DFT results

We ran r2SCAN meta-GGA on substitutional Ti on the Al site at the Σ3 (112)[1-10] symmetric tilt grain boundary of CsCl-type IrAl (one solute per 0.88 nm² of GB, occupying the most loosely packed Al site) (remark: not checked against measurements) and found that its segregation energy from a substitutional site in bulk IrAl (negative if bound) is -0.29 eV.